Calculated properties

According to DFT-r2SCAN, monoclinic Al2Zn4Zr3 (space group #12) has a mean atomic volume of 17.3 Å3/atom.